{"compound": "ZnSnSb2", "space_group": "I-42d", "system": "(110) surface, 8.9 Å film", "method": "HSEsol", "electron affinity χ [eV]": 4.38}
{"compound": "KAgSiO3", "space_group": "C2/c", "system": "(001) surface, 10.0 Å film", "method": "PBE0@PBE", "electron affinity χ [eV]": 1.14}
{"compound": "MoS₂", "system": "2D sheet", "method": "HSE06@PBE", "electron affinity χ [eV]": 3.91}
{"compound": "tetradymite-type Sb₂SeTe₂", "system": "2D sheet, 2 layers", "method": "PBE+D3(BJ)", "electron affinity χ [eV]": 4.32}